| Crystal | Space group | System | Functional | Remark | Result | expt. |
|---|---|---|---|---|---|---|
| monoclinic BaCu2InSeS3 | Cm, #8 | - | MACE-MPA-0 (machine-learned potential) | - | energy of formation -0.76 eV/atom | - |
| monoclinic FeCo2Pt5Ni2 (110) surface | P2/m, #10 | 6.9 Å film | PET-OMat-S (machine-learned potential) | - | surface energy 2.14 J/m2 | - |
| Pt5Zn | P4/mmm | - | r2SCAN+SOC | - | density of states within about 0.4 eV of the Fermi level 0.965 states/eV per atom | - |
| FePt5Zn4 | P4/mmm | (110) surface, 7.9 Å film | DFT-r2SCAN | - | work function 4.76 eV | - |
| D019 trititanium aluminide (10-10) surface | - | 19.7 Å film | DFT-r2SCAN | - | surface energy 2.24 J/m2 | - |
| orthorhombic CdZn2S3 | Imm2, #44 | Ga substituting for Cd, 1 in 5 | DFT-HSE06 | - | theoretical widest gap near the Fermi level 2.407 eV; theoretical gap between filled and empty levels 0.000 eV | - |
| monoclinic SnTaVS6 | Cm, #8 | atomically thin sheet, 1 layer | HSE06+D3(BJ) | - | net moment 0.22 μB/atom | - |
| Rb2KCu3As2 | R-3m | neutral Cu vacancy, 32-atom cell | DFT-PBEsol | doubtful | net spin moment of the cell 0.184 μB; largest spin moment on one atom 0.023 μB | - |
| monoclinic Ti2Pt2Se7Te | Pm, #6 | Ga substituting for Pt (next to 5 Se and 1 Te), 1 in 4 | v2-sregTM | - | density of states within about 0.4 eV of the Fermi level 0.440 states/eV per atom | - |
| nickel (111) surface | - | 6.0 Å film | DFT-r2SCAN | doubtful: the cells may be in different spin or electronic states, so their differences needn't come from the stated change | work function 4.82 eV | work function 5.2 eV ((111) face) |
| tetragonal Ti2TaNbAl12 | P4/mmm, #123 | Hg substituting for Al (next to 8 Al and 4 Nb), 2.08% Hg | r2SCAN+SOC | - | density of states within about 0.4 eV of the Fermi level 0.309 states/eV per atom | - |
| Ca2Rh3Ni | R-3m | neutral C interstitial, 24-atom cell, from the pure elements | DFT-HSE06 | doubtful: it includes the strain energy of another functional's geometry | defect formation energy 0.05 eV | - |
| rhombohedral AlP3 (10-11) surface | R-3m, #166 | 10.2 Å film | DFT-r2SCAN | - | electron affinity 3.89 eV | - |
| trigonal Nb3Mn5Co3Al | P3m1, #156 | neutral vacancy on the Nb sublattice (next to 3 Al, 6 Co, 6 Mn and 1 Nb), 36-atom cell, from the pure elements | DFT-r2SCAN | doubtful: the cells may be in different spin or electronic states, so their differences needn't come from the stated change | defect formation energy -0.06 eV | - |
| CdHg2S3 | C2 | Ga substituting for Hg, 1 in 8 | MACE-MPA-0+D3(BJ) (machine-learned potential) | - | substitution energy -0.83 eV | - |
| tetragonal Ba5Au2O8 | I4/mmm, #139 | Zn substituting for Au, 1 in 4 | DFT-HSE06 | doubtful: it includes the strain energy of another functional's geometry | substitution energy -0.49 eV | - |